{"compound": "W₂SiC", "space_group": "Imm2, No. 44", "method": "hybrid DFT (HSE06)", "calculated bandgap energy [eV]": 0.0}
{"compound": "YCuMnGe2", "space_group": "I-4m2", "system": "+0.75% uniaxial strain along [110]", "method": "DFT (PBEsol)", "magnetization M [Bohr magnetons per atom]": 0.6}
{"compound": "K₂SrCd₂S₄", "space_group": "C2/m, No. 12", "method": "DFT (PBEsol)", "Debye temperature (elastic) [K]": 206.2}
{"compound": "W2IrRh", "space_group": "Cmmm", "method": "PBEsol+DMFT", "largest local d moment surviving at long times in the paramagnet [Bohr magnetons]": 0.019, "maximum instantaneous local moment of a d shell [Bohr magnetons]": 1.264, "m*/m_band": 1.021}
{"compound": "BaSrZn₃O₅", "space_group": "Amm2, No. 38", "method": "hybrid DFT (HSE06)", "remark": "doubtful", "calculated bandgap energy [eV]": 1.3}
{"compound": "Z-phase TaCrN", "space_group": "P4/nmm", "method": "DFT (r2SCAN)", "volume per atom [Å³/atom]": 11}
{"compound": "Ti₂PtAl₃", "space_group": "P3m1, No. 156", "method": "DFT (PBEsol)", "remark": "without LO-TO splitting", "highest optical phonon frequency at Γ [cm-1]": 356}
{"compound": "lanthanum fluoride selenide", "space_group": "P-6m2, No. 187", "method": "DFT (PBEsol)", "volume per atom [Å³/atom]": 21}
{"compound": "VMoSi₄", "space_group": "C2/m, No. 12", "method": "DFT (r2SCAN)", "calculated bandgap energy [eV]": 0.0}
{"compound": "Ta₂Hf₅", "space_group": "I4/mmm, No. 139", "method": "PET-MAD-S 1.6 (machine-learned potential)", "minimum optical phonon frequency ω_min at the Γ point (imaginary modes negative) [cm-1]": 50.67}
{"compound": "Ga3AlAs2Bi2", "space_group": "P3m1", "method": "DFT (PBEsol)", "minimum optical phonon frequency ω_min at the Γ point (imaginary modes negative) [cm-1]": 23.50}
{"compound": "YRu2GeSi", "space_group": "I4mm", "system": "+3% biaxial strain in the (001) plane, other dimensions held", "method": "r²SCAN+SOC", "remark": "doubtful: the average over energy may be far from the value at the Fermi level itself, and can even change the other way", "D(E) averaged from about 0.2 eV below to about 0.2 eV above EF [states/eV per atom]": 0.437}
{"compound": "CaSn₄", "space_group": "I4/mmm, No. 139", "method": "hybrid DFT (HSE06)", "calculated bandgap energy [eV]": 0.0}
{"compound": "MgCu₄In", "space_group": "F-43m, No. 216", "method": "WC", "formation energy per atom [eV atom⁻¹]": -0.1}
{"compound": "ordered CdS₀.₆Se₀.₄", "space_group": "I-4m2, No. 119", "system": "+1% uniaxial deformation along [001]", "method": "DFT (r2SCAN)", "minimum optical phonon frequency ω_min at the Γ point (imaginary modes negative) [cm-1]": 35.94}
{"compound": "Cu₂HgSnSe₃Te", "space_group": "Cm, No. 8", "method": "MS-PBEl", "D(E) averaged from about 0.2 eV below to about 0.2 eV above EF [states/eV per atom]": 0.072}
{"compound": "Ta₂NbB₄", "space_group": "Immm, No. 71", "method": "r²SCAN+SOC", "calculated bandgap energy [eV]": 0.0}
{"compound": "MoNbPd₄", "space_group": "Pmmm, No. 47", "method": "DFT (r2SCAN)", "formation energy per atom [eV atom⁻¹]": -0.3}
{"compound": "LaPbSOCl", "space_group": "Pm, No. 6", "method": "DFT (LDA)", "remark": "doubtful: it includes the strain energy of another functional's geometry", "alloy formation enthalpy from the P21/m parent compounds LaPbO₂Cl and LaPbS₂Cl [meV per atom]": 40.19}
{"compound": "CdPbAs2", "space_group": "P-4m2", "method": "DFT (LDA)", "D(E) averaged from about 0.2 eV below to about 0.2 eV above EF [states/eV per atom]": 0.146, "Hill-averaged shear modulus GH [GPa]": 19.36, "Young's modulus (Voigt–Reuss–Hill average) [GPa]": 51.98, "single-crystal elastic constant C11 [GPa]": 83.48, "single-crystal elastic constant C12 [GPa]": 35.88, "single-crystal elastic constant C13 [GPa]": 46.73}
{"compound": "NaAgCdGeSe₄", "space_group": "I-4, No. 82", "system": "+0.5% uniaxial deformation along [100]", "method": "hybrid DFT (HSE06)", "minimum optical phonon frequency ω_min at the Γ point (imaginary modes negative) [cm-1]": 33.65}
{"compound": "Cs₃PS₃", "space_group": "R3m, No. 160", "system": "+1.5% uniaxial deformation along [1-100]", "method": "hybrid DFT (HSE06)", "calculated smallest valence-to-conduction band gap at the same k-point [eV]": 3.480, "energy relative to the unstrained structure [meV per atom]": 0.166, "uniaxial stress (tension positive) [GPa]": 0.132}
{"compound": "AcRhH₆", "space_group": "R-3m, No. 166", "system": "-3% (0001) biaxial strain, out-of-plane dimension fixed", "method": "sX-LDA", "calculated smallest valence-to-conduction band gap at the same k-point [eV]": 2.684, "energy relative to the unstrained structure [meV per atom]": 11.87, "mean in-plane stress (negative in compression) [GPa]": -6.612}
{"compound": "Hg₂Mg₄SeTe₅", "space_group": "P3m1, No. 156", "method": "DFT (r2SCAN)", "minimum optical phonon frequency ω_min at the Γ point (imaginary modes negative) [cm-1]": 15.92}